Simulation summary

| compound | space group | system | method | result |
|---|---|---|---|---|
| hexagonal AlReB4 | P6/mmm | - | HSE06 hybrid DFT | DOS within ~0.2 eV of EF 0.237 states/eV per atom; G_VRH 119.3 GPa; Hill Young's modulus EH 311.7 GPa; c11 610.2 GPa; c12 207.9 GPa; c13 68.92 GPa |
| Cs3AuI2 | I4/mmm | - | PET-MAD-S 1.6+D3(BJ) (machine-learned potential) | softest optical mode frequency at q = 0 (negative if unstable) 15.29 cm-1 |
| Fe2Pd3Cu | P4/mmm | on the lattice of Fe2Pd3Au | r2SCAN meta-GGA | mean nearest-neighbour (NN) spacing 2.720 angstrom; avg. NN distance at the Cu site (12 neighbors) 2.741 angstrom |
| trigonal Ru3MoTaTi | P3m1 | - | PET-MAD-S 1.6 (machine-learned potential) | V/N 15.1 Å³ per atom |